Compound & Space group & System & Functional & Remark & Result \\
\hline
transition state for diffusion of O into the Si-terminated C54-TiSi2(111) surface & - & axes a < b < c, the most weakly bound atom of an adsorbed layer of 10.3 O atoms/nm² (7 per cell), with the others left on the surface, between its most stable site on the surface and that up to 2.15 Å deep & rev-vdW-DF2 & the clean surface is partly reconstructed & lower of the two O vibrational frequencies perpendicular to the path (host atoms fixed) 515 cm-1; O vibrational frequency (higher of two transverse modes, frozen lattice) 605 cm-1 \\
Si2ON2 & Cmc21 & Cu on Si's site & DD-RSH-CAM & this method missed its lab check & highest stable defect charge state 1 e \\